Calculated properties

r2SCAN+rVV10 run on clean Mo(110), reaction Si(nPr)(OMe)3 → Si(nPr)(OMe)2* + OMe* (Si(nPr)(OMe)3 = trimethoxy(propyl)silane), 1.12 nm² cell finished: Bader charge of the reacting Mo atom at the transition state = 0.23 e, Bader charge of the reacting Si atom at the transition state = 2.02 e, Bader charge of the reacting O atom at the transition state = -1.21 e
r2SCAN+rVV10 run on clean W(110), reaction Mo(NtBu)2(NMe2)2 → Mo(NtBu)2(NMe2)* + NMe2* (Mo(NtBu)2(NMe2)2 = bis(tert-butylimido)bis(dimethylamido)molybdenum) at a full inhibitor layer of aniline (bound by aniline → C6H6N* + ½ H2; 2.0 per nm²), 1.48 nm² cell (remark: an unconfirmed saddle) finished: Bader charge of the reacting Mo atom at the transition state = 1.88 e, Bader charge of the reacting N atom at the transition state = -1.20 e
r2SCAN+rVV10 run on α-cristobalite SiO2(101) with 4.9 single silanols per nm², reaction O-MoCl4* + HCOOH → O-MoCl3(O2CH)* + HCl (co-reactant's ligand exchange; following O-H* + MoCl5 → O-MoCl4* + HCl; the grafted Mo is bonded to one O of the surface), 1.63 nm² cell finished: Bader charge of the reacting Mo atom at the transition state = 2.34 e, Bader charge of the reacting Cl atom at the transition state = -0.27 e, Bader charge of the reacting H atom at the transition state = 0.38 e